Crystal & System & Method & Remark & Result \\
\hline
the gas-phase reaction TaO(OH)3 → TaO(OH)2 + OH & - & PBE0-D3(BJ) & not checked against measurements & BDE_298 517.3 kJ mol⁻¹; ΔS_rxn at 298 K and 1 bar 172 J/(mol K) \\
gas-phase reaction W(NtBu)2(NEt2)2 → W(NtBu)2(NEt2) + NEt2 & - & ωB97M(2)//PBE0-D3(BJ) & not checked against measurements & BDE_298 364.0 kJ mol⁻¹ \\
gas-phase reaction Ti(NMe2)4(NCMe) → Ti(NMe2)4 + MeCN & NCMe: acetonitrile & r2SCAN-D4//PBE0-D3(BJ) & not checked against measurements; a ligand is only loosely held & BDE_298 19.0 kJ mol⁻¹ \\
the gas-phase reaction PbMe → Pb + Me & - & CCSD(T)//PBE0-D3(BJ) & spin-orbit coupling is treated only roughly & BDE_298 140.9 kJ mol⁻¹ \\
the gas-phase reaction Ti(NEtMe)4 → Ti(NEtMe)3 + NEtMe & - & PBE0-D3(BJ) & not checked against measurements & BDE_298 315.5 kJ mol⁻¹; ΔS_rxn at 298 K and 1 bar 207 J/(mol K) \\
the gas-phase reaction Rh(thd)(C2H4)2 → Rh(C2H4)2 + thd & thd: 2,2,6,6-tetramethyl-3,5-heptanedionato & r2SCAN-D4//PBE0-D3(BJ) & not checked against measurements & BDE_298 384.1 kJ mol⁻¹ \\
the gas-phase reaction ScCl2I → ScCl2 + I & - & ωB97M(2)//PBE0-D3(BJ) & not checked against measurements & BDE_298 351.3 kJ mol⁻¹ \\
gas-phase reaction ZrCl(OMe)3 → Zr(OMe)3 + Cl & - & r2SCAN-D4//PBE0-D3(BJ) & not checked against measurements & BDE_298 501.3 kJ mol⁻¹ \\
gas-phase reaction CoCp(C2H4)(CO) → CoCp(CO) + C2H4 & - & ωB97M(2)//PBE0-D3(BJ) & this method missed its lab check; far from the other functionals & BDE_298 255.0 kJ mol⁻¹ \\
gas-phase reaction TiCl3(OtBu) → TiCl3 + OtBu & - & ωB97M(2)//PBE0-D3(BJ) & not checked against measurements & BDE_298 422.9 kJ mol⁻¹ \\
gas-phase reaction Ga(NHMe)3 → Ga(NHMe)2 + NHMe & - & ωB97M-V//PBE0-D3(BJ) & not checked against measurements & BDE_298 338.6 kJ mol⁻¹; Gibbs free energy of reaction at 298 K and 1 bar 287 kJ mol⁻¹; Gibbs free energy of reaction at 500 K and 1 bar 249 kJ mol⁻¹; Gibbs free energy of reaction at 700 K and 1 bar 212 kJ mol⁻¹ \\
gas-phase reaction Ti(MeCp)(NEtMe)3 → Ti(MeCp)(NEtMe)2 + NEtMe & - & r2SCAN-D4//PBE0-D3(BJ) & not checked against measurements & BDE_298 272.2 kJ mol⁻¹ \\
gas-phase reaction Hf(MeCp)2Me(OMe) → Hf(MeCp)2(OMe) + Me & - & PBE0-D3(BJ) & not checked against measurements & BDE_298 263.6 kJ mol⁻¹; ΔS_rxn at 298 K and 1 bar 170 J/(mol K) \\
the gas-phase reaction SiF3Cl → SiF3 + Cl & - & ωB97M(2)//PBE0-D3(BJ) & - & BDE_298 489.2 kJ mol⁻¹ \\
gas-phase reaction MnCp(CO)2(PF3) → MnCp(CO)(PF3) + CO & - & ωB97M(2)//PBE0-D3(BJ) & this method missed its lab check; far from the other functionals; a ground state's spin is unsure & BDE_298 325.8 kJ mol⁻¹ \\
the gas-phase reaction RuBr4 → RuBr3 + Br & - & ωB97M(2)//PBE0-D3(BJ) & not checked against measurements & BDE_298 223.6 kJ mol⁻¹ \\